Within DFT (r2SCAN), ZrKSbO5 in C2/c, #15 (remark: without LO-TO splitting) is found to have a highest Γ-point phonon frequency of 854 cm⁻¹.
Within PET-OMAD-S (machine-learned potential), TiZrHfN3 in P-3m1, #164 is found to have a G_VRH of 143.0 GPa, a Hill-averaged Young's modulus of 360.7 GPa, an elastic tensor component C11 of 428.6 GPa, an elastic tensor component C12 of 137.2 GPa, an elastic tensor component C13 of 187.4 GPa and an elastic tensor component C33 of 384.4 GPa.
AlGa2In3Sb6 in C222, #21 was studied in PET-OMAD-S (machine-learned potential), where its V/N equals 31.6 Å3/atom.
B1 BaO (under 8 GPa pressure) was studied in DFT (r2SCAN), where its calculated band gap Eg equals 2.05 eV. Experiment gives BaO (rocksalt, Fm-3m) at ambient pressure a band gap of 4.0 eV.